formula, space group, functional, DOS near E_F (about ±0.4 eV) [states/eV per atom]
monoclinic Ge5SiZr6, "C2, #5", PBEsol, 0.361